{"compound": "GeSiCSn", "space_group": "Pmm2", "system": "(010) surface, 9.4 Å film", "method": "BEEF-vdW", "remark": "doubtful: it includes the strain energy of another functional's geometry", "surface energy [J/m2]": 1.02}
{"compound": "Cd₂S₂TeZn", "space_group": "Imm2", "system": "(100) slab, 6.2 Å film", "method": "r²SCAN", "remark": "doubtful: the cells may differ in a second way, such as a distortion that only some of them made, so their differences needn't come from the stated change", "surface energy [J/m2]": 0.37}
{"compound": "LiBaP (lithium barium phosphide)", "space_group": "P6₃/mmc", "system": "(112̄0) slab, 6.7 Å film", "method": "PBEsol", "surface energy [J/m2]": 0.85}
{"compound": "In2Te3", "space_group": "R-3c", "system": "(10-11) surface, 9.2 Å film", "method": "rMS-RPBEl", "remark": "doubtful: it includes the strain energy of another functional's geometry", "surface energy [J/m2]": -0.08}
{"compound": "Nb2WMo6", "space_group": "C2/m", "system": "(100) surface, 12.1 Å film", "method": "WC", "remark": "doubtful: it includes the strain energy of another functional's geometry", "surface energy [J/m2]": 3.41}
{"compound": "Ni4Cu4Zn", "space_group": "I4/mmm", "system": "(001) surface, 3.6 Å film", "method": "r²SCAN", "surface energy [J/m2]": 2.08}
{"compound": "Sr2CuGe2", "space_group": "C2/m", "system": "(001) surface, 9.9 Å film", "method": "PET-OMat-S (machine-learned potential)", "surface energy [J/m2]": 0.69}
{"compound": "Ti4N5", "space_group": "I4/m", "system": "(100) surface, 9.9 Å film", "method": "HSE06", "remark": "doubtful: it includes the strain energy of another functional's geometry", "surface energy [J/m2]": 1.43}
{"compound": "Al2CO", "space_group": "I-42d", "system": "(110) surface, 4.7 Å film", "method": "HSEsol", "remark": "doubtful: it includes the strain energy of another functional's geometry", "surface energy [J/m2]": 2.22}
{"compound": "intermetallic LaAg₂Al₂", "space_group": "I4/mmm", "system": "(100) slab, 4.5 Å film", "method": "MACE-MPA-0 (machine-learned potential)", "surface energy [J/m2]": 0.92}
{"compound": "Ca4Au5In", "space_group": "P4/mmm", "system": "(110) surface, 5.0 Å film", "method": "PET-MAD-S 1.6 (machine-learned potential)", "surface energy [J/m2]": 0.63}
{"compound": "LiCdInSe₃ (lithium cadmium indium selenide)", "space_group": "Cm", "system": "(010) slab, 4.2 Å film", "method": "vdW-DF-C09", "remark": "doubtful: it includes the strain energy of another functional's geometry", "surface energy [J/m2]": 0.46}
{"compound": "Ca₆NiSb₂ (calcium nickel antimonide)", "space_group": "P6̄2m", "system": "(101̄0) slab, 14.2 Å film", "method": "LDA", "remark": "doubtful: it includes the strain energy of another functional's geometry", "surface energy [J/m2]": 0.63}
{"compound": "intermetallic Sc₃Rh₂Al", "space_group": "P4/mmm", "system": "(101) slab, 12.3 Å film", "method": "HSE06", "remark": "doubtful: it includes the strain energy of another functional's geometry", "surface energy [J/m2]": 1.92}
{"compound": "intermetallic Nb₅Al", "space_group": "Cmmm", "system": "(010) slab, 20.4 Å film", "method": "r²SCAN", "surface energy [J/m2]": 2.55}
{"compound": "Y6GaSb2", "space_group": "P-62m", "system": "(10-10) surface, 21.2 Å film", "method": "PBEsol", "surface energy [J/m2]": 0.99}
{"compound": "LaZnAl", "space_group": "C2/m", "system": "(001) surface, 10.9 Å film", "method": "r²SCAN", "surface energy [J/m2]": 0.80}
{"compound": "In₂ZrF₆ (indium zirconium fluoride)", "space_group": "C2/m", "system": "(010) slab, 11.6 Å film", "method": "PBEsol", "surface energy [J/m2]": 0.13}
{"compound": "MgV2Ir3", "space_group": "P4/mmm", "system": "(101) surface, 8.2 Å film", "method": "PBEsol", "surface energy [J/m2]": 2.66}
{"compound": "Ni₈Sb (nickel antimonide)", "space_group": "I4/mmm", "system": "(101) slab, 12.9 Å film", "method": "vdW-DF-C09", "remark": "doubtful: it includes the strain energy of another functional's geometry", "surface energy [J/m2]": 2.64}
{"compound": "Tl₂HgSnTe₄ (thallium mercury tin telluride)", "space_group": "I4̄2m", "system": "(100) slab, 12.6 Å film", "method": "HSE06", "surface energy [J/m2]": 0.12}
{"compound": "MgCd4Se5", "space_group": "I-4", "system": "(100) surface, 9.6 Å film", "method": "PBEsol", "surface energy [J/m2]": 0.65}
{"compound": "As₂GeNi₅", "space_group": "Immm", "system": "(001) slab, 16.8 Å film", "method": "HSE06", "remark": "doubtful: it includes the strain energy of another functional's geometry", "surface energy [J/m2]": 1.18}
{"compound": "intermetallic Y₂Rh₂Zn", "space_group": "Immm", "system": "(010) slab, 5.8 Å film", "method": "r²SCAN", "surface energy [J/m2]": 1.47}